Simulation summary

According to ωB97M-V//ωB97X-D3(BJ), the formation of the PH<sub>3</sub>⁺/BCl<sub>3</sub>⁻ ion pair in electron collisions with free BCl<sub>3</sub>(PH<sub>3</sub>) molecules (remark: not checked against measurements) has a thermochemical threshold at 0 K of 9.60 eV.

At the r2SCAN-D4//ωB97X-D3(BJ) level, the gas-phase ion-pair formation e⁻ + TaCl4(NC4H8) → TaCl4⁻ + NC4H8⁺ (rearranged) + e⁻ (ligand: pyrrolidino) (remark: not checked against measurements; a ground state's spin is unsure) shows a thermochemical threshold at 0 K of 6.93 eV.

At the CCSD(T)//ωB97X-D3(BJ) level, the gas-phase dissociative ionization e⁻ + BMe(OH) → B(OH) + CH3⁺ + 2 e⁻ (remark: not checked against measurements) shows a thermochemical threshold at 0 K of 12.06 eV.

According to B2GP-PLYP-D3(BJ)//ωB97X-D3(BJ), the electron-impact fragmentation of GeF<sub>4</sub> gas into the cation GeF<sub>3</sub>⁺ and the atomic anion F⁻ (remark: not checked against measurements) has a thermochemical threshold at 0 K of 12.01 eV.

According to B2GP-PLYP-D3(BJ)//ωB97X-D3(BJ), Mn(CO)₂⁺ formation from gas-phase MnCl(CO)₂ (e⁻ + MnCl(CO)₂ → Mn(CO)₂⁺ + Cl + 2e⁻) (remark: not checked against measurements; spin-contaminated) has a thermochemical threshold at 0 K of 10.37 eV.

According to ωB97M-V//ωB97X-D3(BJ), the gas-phase dissociative electron attachment e⁻ + IrCp(NH3) → Ir(NH3) + Cp⁻ (remark: not checked against measurements) has a thermochemical threshold at 0 K of 1.71 eV.

At the PBE0-D3(BJ)//ωB97X-D3(BJ) level, the electron-impact fragmentation of ZnCl<sub>2</sub>(C<sub>2</sub>H<sub>4</sub>) gas into the cation ZnCl(C<sub>2</sub>H<sub>4</sub>)⁺ and the atomic anion Cl⁻ (remark: not checked against measurements) shows a thermochemical threshold at 0 K of 7.48 eV.

According to PBE0-D3(BJ)//ωB97X-D3(BJ), the gas-phase dissociative ionization e⁻ + WCl5(OiPr) → WCl5 + OiPr⁺ (rearranged) + 2 e⁻ (remark: not checked against measurements) has a thermochemical threshold at 0 K of 8.52 eV.

At the PBE0-D3(BJ)//ωB97X-D3(BJ) level, the gas-phase ion-pair formation e⁻ + AlH2Et → AlH2⁻ + C2H5⁺ + e⁻ (remark: not checked against measurements) shows a thermochemical threshold at 0 K of 10.24 eV.

According to ωB97M-V//ωB97X-D3(BJ), the gas-phase dissociative electron attachment e⁻ + GaCl2(dmp) → GaCl2⁻ + dmp (dmp: 3-dimethylaminopropyl) (remark: not checked against measurements) has a thermochemical threshold at 0 K of 1.07 eV.

According to ωB97M-V//ωB97X-D3(BJ), the gas-phase dissociative ionization e⁻ + Pt(CO)2(NCMe) → Pt(CO)2 + MeCN⁺ + 2 e⁻ (NCMe: acetonitrile) (remark: not checked against measurements) has a thermochemical threshold at 0 K of 12.23 eV.

According to r2SCAN-D4//ωB97X-D3(BJ), the gas-phase EI fragmentation pathway NHBr<sub>2</sub> + e⁻ → NHBr + Br⁺ + 2e⁻ (remark: not checked against measurements) has a thermochemical threshold at 0 K of 13.35 eV.

According to CCSD(T)//ωB97X-D3(BJ), the gas-phase dissociative ionization e⁻ + InHI → InH⁺ + I + 2 e⁻ (remark: not checked against measurements) has a thermochemical threshold at 0 K of 9.54 eV.

According to r2SCAN-D4//ωB97X-D3(BJ), the gas-phase dissociative electron attachment e⁻ + SeCl(NCO) → Se(NCO)⁻ + Cl (remark: not checked against measurements) has a thermochemical threshold at 0 K of 0.07 eV.

According to ωB97M-V//ωB97X-D3(BJ), the gas-phase dissociative electron attachment e⁻ + Se(iPr)Cl → Se(iPr) + Cl⁻ (remark: not checked against measurements) has a thermochemical threshold at 0 K of -0.88 eV.

According to CCSD(T)//ωB97X-D3(BJ), the gas-phase dissociative electron attachment e⁻ + SnEt → Sn + C2H5⁻ (remark: not checked against measurements; an atom's spin-orbit lowering may be too small) has a thermochemical threshold at 0 K of 2.26 eV.

At the ωB97M-V//ωB97X-D3(BJ) level, the gas-phase dissociative ionization e⁻ + MoOCl(OiPr) → MoCl(OiPr) + O⁺ + 2 e⁻ (remark: not checked against measurements) shows a thermochemical threshold at 0 K of 20.42 eV.

According to PBE0-D3(BJ)//ωB97X-D3(BJ), the gas-phase ion-pair formation e⁻ + Mg(NH2)(OiPr) → Mg(OiPr)⁺ (rearranged) + NH2⁻ + e⁻ (remark: not checked against measurements) has a thermochemical threshold at 0 K of 9.96 eV.

According to PBE0-D3(BJ)//ωB97X-D3(BJ), RuF₃⁺ formation from gas-phase RuF₃Cl (e⁻ + RuF₃Cl → RuF₃⁺ + Cl + 2e⁻) (remark: not checked against measurements; a ground state's spin is unsure) has a thermochemical threshold at 0 K of 13.09 eV.

At the PBE0-D3(BJ)//ωB97X-D3(BJ) level, the gas-phase ion-pair formation e⁻ + ZrCp(OH) → ZrCp⁺ + OH⁻ + e⁻ (remark: not checked against measurements) shows a thermochemical threshold at 0 K of 9.34 eV.

According to ωB97M-V//ωB97X-D3(BJ), the dissociative attachment process e + WFCl<sub>5</sub> → Cl + WFCl<sub>4</sub>⁻ in the gas phase (remark: not checked against measurements; far from the other functionals) has a thermochemical threshold at 0 K of -1.39 eV.

According to r2SCAN-D4//ωB97X-D3(BJ), the gas-phase ion-pair formation e⁻ + W(iPr)Cl5 → W(iPr)Cl4⁺ + Cl⁻ + e⁻ (remark: not checked against measurements; a ground state's spin is unsure) has a thermochemical threshold at 0 K of 6.30 eV.

According to B2GP-PLYP-D3(BJ)//ωB97X-D3(BJ), the gas-phase EI fragmentation pathway SiCl(NH<sub>2</sub>) + e⁻ → Si(NH<sub>2</sub>) + Cl⁺ + 2e⁻ (remark: not checked against measurements) has a thermochemical threshold at 0 K of 17.34 eV.

According to r2SCAN-D4//ωB97X-D3(BJ), the dissociative attachment process e + PO<sub>2</sub>Cl → Cl + PO<sub>2</sub>⁻ in the gas phase (remark: not checked against measurements) has a thermochemical threshold at 0 K of 0.33 eV.